Computed values

- potassium arsenite (KAsO₂) in Pbcm: HSE calculated minimum direct band gap 5.16 eV
- BaGaSbO in R3m: HSE calculated minimum direct band gap 1.36 eV, calculated energy gap including spin-orbit interaction 1.08 eV